Calculated properties

## nickel monosilicide (NiSi) (space group No. 62), pair of nitrogen atoms substituting for nickel in off-center positions, MnP type structure, 96-site supercell, 2.60 Å apart, on lattice sites 2.65 Å apart, sharing no host neighbours, one N beside 3 Si, one N beside 3 Si and 1 Ni
RPBE on rescaled r²SCAN geometries results
remark: not checked against measurements; may include binding to the vacancy beside N; the interaction reaches far, so further shells and periodic images may matter
binding energy (positive if they attract): 1.488 eV

## Ta(CH₃OH)(CH₃O)₃(NH₂) on N-terminated ε-TaN(101̄1)
rev-vdW-DF2 results
remark: this method missed its lab check
formation energy (against Ta(s), CH4(g), H2O(g), NH3(g) and H2(g)): -3.00 eV

## freestanding (100)-oriented nonpolar Pbcn Hf₀.₅Zr₀.₅O₂ thin film with a thickness of 6 cation layers, Miller indices referred to a 4.9 × 5.7 × 5.2 Å cell, alternating Hf and Zr planes, 1 HF adsorbed per 30 Å² cell on each surface
LDA on r²SCAN+rVV10 geometries results
remark: not checked against measurements; the bare film is only metastable
energy change from the bare film (per HF taken up, negative if favorable): -2.693 eV

## hydroxylated (101) surface of α-cristobalite SiO₂, 4.9 OH nm⁻², all single silanols, reaction O-Ni(C5H5)* + N2H4 → O-Ni(NHNH2)* + CpH (co-reactant's ligand exchange; following O-H* + NiCp2 → O-Ni(C5H5)* + CpH; the grafted Ni is bonded to one O of the surface), cell cross-section 1.63 nm² parallel to the surface
transition-state theory on RPBE//r²SCAN+rVV10 results
remark: r2SCAN+rVV10 missed its lab check on barriers
log10 of the rate of crossing the barrier in s⁻¹ (from the gas at 1 Torr, per free site, 200 °C): -13.9
log10 of the rate of crossing the barrier in s⁻¹ (from the gas at 1 Torr, per free site, 300 °C): -11.4
log10 of the rate of crossing the barrier in s⁻¹ (from the gas at 1 Torr, per free site, 400 °C): -9.6
log10 of the rate constant of crossing the barrier in s⁻¹ (from the adsorbed state, 100 °C): -9.4
log10 of the rate constant of crossing the barrier in s⁻¹ (from the adsorbed state, 200 °C): -4.8
log10 of the rate constant of crossing the barrier in s⁻¹ (from the adsorbed state, 300 °C): -1.8

## indium phosphide (InP), gold at the indium position, charge +1, spin 3/2, about Td symmetry, nucleus: P with 4 In at 2.56 Å, 10.54 Å from the atom with the most spin, mean of 12 alike
DFT-HSE06 results
remark: the ground state is unsure; the isotropic part lacks core polarization
principal ³¹P hyperfine value (smallest in size): 0.95 MHz
principal ³¹P hyperfine value (middle in size): 1.34 MHz
principal ³¹P hyperfine value (largest in size): 3.85 MHz

## an S vacancy with added H near the interface of amorphous SiO2 on monolayer MoS2, 1.5 Å into the monolayer MoS2 from interface 1
HSE06+D3(BJ) results
remark: one site in one model
net spin moment (charge state 0): 1 μB
length of the H atom's shortest bond, to Mo (charge state 0): 1.911 Å
intrinsic atomic orbital (IAO) charge of the H atom (charge state 0): -0.21 e
largest Hirshfeld spin of one atom, on Mo (charge state 0): 0.73 μB

## HfCp(NMe2)3 adsorbed on bare GaAs(110), coverage 0.74 per nm², intact
ωB97M-V//r²SCAN+rVV10 results
remark: the same calculation in r2SCAN+rVV10 missed its lab check
adsorption energy (negative if bound): -1.62 eV

## SiH₃N(C(CH₃)(NCH(CH₃)₂))(CH(CH₃)₂)* dissociation on Si-terminated CoSi₂(111) (forming SiH₂N(C(CH₃)(NCH(CH₃)₂))(CH(CH₃)₂)* + H*)
r²SCAN+rVV10//rev-vdW-DF2 results
remark: the same calculation in rev-vdW-DF2 missed its lab check; a lower, chelated state may have been missed
activation barrier from the adsorbed reactant: 0.32 eV

## bare (111)B face of GaAs reconstructed with 2×2 periodicity, neutral Mg atom on Ga's site, cell cross-section 1.66 nm² parallel to the surface
r²SCAN+rVV10 results
mean length of the Mg atom's bonds to the host (in the second atomic layer): 2.57 Å
mean length of the Mg atom's bonds to the host (in the fourth atomic layer): 2.55 Å
mean length of the Mg atom's bonds to the host (in the sixth atomic layer): 2.53 Å

## monoclinic HfO2 (space group P21/c), Ti on Hf's site next to interstitial N, charge 0, spin 1/2, about C1 symmetry
r²SCAN on HSE06 geometries results
remark: this charge is never the stable one
net spin on all the Hf atoms: 0.03 electrons
net spin on all the N atoms: 0.54 electrons
net spin on all the O atoms: 0.47 electrons
net spin on all the Ti atoms: -0.04 electrons

## H migration (outward) at Al₃Ti(110) (Al termination), 1.4 H/nm², most stable site at 2.15–5 Å depth → most stable site at depth ≤ 2.15 Å
rev-vdW-DF2 results
remark: not checked against measurements
overall barrier (without zero-point energy): 0.21 eV
zero-point correction to the barrier: -0.01 eV
rate prefactor (300 °C): 7.6e+12 s⁻¹

## tungsten carbide (WC) (space group No. 187), interstitial phosphorus diffusion, in its equilibrium configuration P kicks out a host C atom and occupies its site
RPBE on rescaled r²SCAN geometries results
remark: not checked against measurements; the small cell strains the interstitial, raising its energy; the small cell strains the saddle, raising its energy; the barrier within one plane is at rougher settings; one hop wasn't confirmed by a DFT saddle, so a barrier may be higher
migration barrier for diffusion within the (001) plane (without zero-point energy): 2.15 eV
migration barrier for diffusion within the (001) plane (with zero-point energy from r2SCAN): 2.13 eV

## SiH₂Cl₂* → SiH₂Cl* + Cl* elementary reaction on Si-terminated IrSi ((011) facet, axes b < a < c) with an Si precoverage of 7.6 per nm², 1.57 nm² of surface per periodic cell
optB88-vdW//rev-vdW-DF2 results
remark: not checked against measurements; the surface itself rearranges
reaction energy (each species adsorbed separately): -0.95 eV

## c-boron arsenide, antimony at the boron position, overall spin moment 0 μB when the defect charge is +2, 1 μB when it is +1
DFT-HSE06 results
remark: such values missed their lab check
relaxation energy (charge +2, from the geometry of charge +1): 0.08 eV
Huang Rhys factor (charge +2, from the geometry of charge +1): 2.4
effective phonon energy (charge +2, along the +2/+1 configuration coordinate): 34 meV
relaxation energy (charge +1, from the geometry of charge +2): 0.08 eV
Huang Rhys factor (charge +1, from the geometry of charge +2): 2.4
effective phonon energy (charge +1, along the +2/+1 configuration coordinate): 32 meV

## bare anatase TiO₂(001), etch step *TiBr3 + HBr(g) → *TiBr3-Br + H (on 1 O), where Br is shared with Ti (HBr splitting its H-Br bond; once the site has reacted with 3 HBr), simulation cell with a 1.28 nm² cross-section parallel to the surface
rev-vdW-DF2//r²SCAN+rVV10 results
remark: not checked against measurements; the surface is metastable, as it has a lower form
adsorption energy before reaction (negative if bound): -0.52 eV

## the gas-phase oxidative addition Ru(acac)2(CO) + HI → RuH(acac)2I(CO), acac: acetylacetonate
ωB97M-V//ωB97X-D3(BJ) results
remark: this method missed its lab check on activation energies
transition-state enthalpy at 298 K (relative to the separated reactants, singlet path, step 1 of 2): -30.0 kJ/mol

## single Cl adatom on clean GaN(101̄0)
DFT-PBEsol results
remark: not checked against measurements
adsorption energy from the free atom (negative if bound): -2.684 eV

## transition state of the gas-phase protolysis NiCp2 + CH3CH2OH → Ni(CH3CH2O)Cp + CpH, triplet channel
ωB97X-D3(BJ) results
magnitude of the imaginary frequency: 962 cm-1
total Hirshfeld charge on the first reactant's atoms: 0.09 e
net spin population on the first reactant's atoms: 1.90

## gaseous BMe2(OH2), name: aquadimethylboron
binary-encounter-Bethe (BEB) theory on G0W0 levels//ωB97X-D3(BJ) results
remark: not checked against measurements
electron-impact ionization rate coefficient (Maxwellian electrons, kT = 2 eV): 1.1e-15 m³/s
electron-impact ionization rate coefficient (Maxwellian electrons, kT = 3 eV): 5e-15 m³/s
electron-impact ionization rate coefficient (Maxwellian electrons, kT = 5 eV): 2.2e-14 m³/s
electron-impact ionization rate coefficient (Maxwellian electrons, kT = 10 eV): 9.4e-14 m³/s

## bare Ir(111), band of the symmetric Ir-N stretch of N bonded to two C and two Ir (mixed with the skeletal bend at Si bonded to three C and Ir; one mode per cell) at the reacting site before the step SiMe3* → SiMe2* + Me* (earlier: SiMe3(NMe2) dissociates at its bond to NMe2), 1.0 nm² cell
rev-vdW-DF2 results
remark: such values missed their lab check in r2SCAN+rVV10
harmonic wavenumber: 306 cm-1

## Cu₂O(111) (clean surface), surface Cu atom (bonded to H and O, and to Si of the adsorbate; 0.7 Å below the adsorbate-free surface's top heavy atom) beside reacted trisilylamine (split into H8NSi3 (on Cu and O) and H (on Cu)), coverage = 0.81/nm2
HSE06 ΔSCF on r²SCAN+rVV10 geometries results
remark: its lab check passed, but had no case like this; another termination may be more stable; the surface is metastable, as it has a lower form; other products may be lower; less sure for a transition metal in a compound
core-level Cu 2p3/2 binding-energy shift (relative to the substrate's own line): 0.70 eV

## HCOOH* → CHOH* + O* on EtCp-precovered Mo(110) (2.3 EtCp/nm²), 1.75 nm² of surface per periodic cell
optB88-vdW//rev-vdW-DF2 results
remark: the same calculation in rev-vdW-DF2 missed its lab check on clean surfaces' barriers; any barrier to entering the layer is left out
energy of the transition state relative to the gas-phase reactant: -0.95 eV

## H₂PO₄⁻-mediated cleavage of the Si-O bond of Si(OH)F₂-OH in water, associative pathway, 3 additional explicit waters, etchant concentration 1 mol/L
PBE0-D3(BJ)/SMD//B3LYP-D4 results
remark: this method missed its lab check
Gibbs energy of the product complex relative to the separated reactants (25 °C): 0.8 kJ/mol

## CH₃ on Cp-precovered Rh(111) (1.9 Cp/nm²), 1.57 nm² of surface per periodic cell
rev-vdW-DF2 results
remark: this method missed its lab check on clean surfaces
adsorption energy (negative if bound): -2.00 eV

## V_O near the SiO₂/Si₀.₇₅Ge₀.₂₅(110) interface, Si₀.₇₅Ge₀.₂₅ strained to Si, 2.4 Å from interface 1 in a-SiO₂, coordinated by 2 Si
DFT-r2SCAN results
remark: one site in one model; one charge is only metastable; the same calculation in HSE06 missed its lab check
transition level above valence band of Si0.75Ge0.25 (+1/0): -2.82 eV

## wurtzite AlN (space group P63mc), Ti on Al's site next to Zr on Al's site, charge -1, spin 1/2, about Cs symmetry, nucleus: Al with 4 N at 1.85 to 1.91 Å, 4.08 Å from the atom with the most spin, mean of 2 alike
DFT-HSE06 results
remark: the ground state is unsure; the isotropic part lacks core polarization
isotropic ²⁷Al hyperfine coupling a: -9.88 MHz
axial ²⁷Al hyperfine coupling b (A∥ = a + 2b): 1.45 MHz

## adsorbate-free β-Si₃N₄(0001), surface Si atom (bonded to 3 N, and to Cl of the adsorbate; 0.4 Å below the adsorbate-free surface's top heavy atom) beside intact adsorbed SiHCl3, coverage = 0.67/nm2
r²SCAN+rVV10 results
remark: the surface is metastable, as it has a lower form; at best metastable, as a reacted form is lower
shortest bond length Si-N: 1.68 Å
longest bond length Si-N: 1.73 Å
bond length Si-Cl (to the adsorbate): 2.21 Å

## magnesium oxide (MgO), oxygen self-interstitial, overall spin moment 0 μB when the defect charge is 0, 1 μB when it is -1
DFT-r2SCAN results
remark: one charge is never the lowest (negative U); such energies were too low in their lab check
vertical photoionization energy (electron release from charge -1): 4.15 eV
vertical emission energy if radiative (hole capture at charge -1): 1.54 eV

## substitutional Rh at the Si site 3.4 Å below the Si/Ti-terminated TiSi(210) surface, lattice constants b < c < a
RPBE on rescaled rev-vdW-DF2 geometries results
remark: the same calculation in rev-vdW-DF2 missed its lab check on pure metals
substitution energy (Rh taken from solid Rh, Si returned to solid Si): 0.77 eV
segregation energy (from the like site 5.0 Å deep, negative if this site is favored): -0.08 eV

## the gas-phase protolysis SiF3NH2 + NH3 → SiF2(NH2)2 + HF
PW6B95-D3(BJ)//ωB97X-D3(BJ) results
reaction enthalpy at 298 K: 72.3 kJ/mol

## wurtzite beryllium oxide (space group No. 186), interstitial indium diffusion, path: the lowest for long-range travel, charge +1
DFT-HSE06 results
remark: not checked against measurements
migration barrier: 2.39 eV

## P21/c monoclinic phase of Hf₀.₅Zr₀.₅O₂ with Al dopants on 9.38% of cation sites and V co-dopants on 9.38%, σ = 0, single SQS configuration, Hf₁₃Zr₁₃Al₃V₃O₆₄
r²SCAN+rVV10 results
mean Bader charge of Al: 2.59 e
mean Bader charge of Hf: 2.72 e
mean Bader charge of Zr: 2.68 e
mean Bader charge of V: 2.36 e
mean Bader charge of O: -1.33 e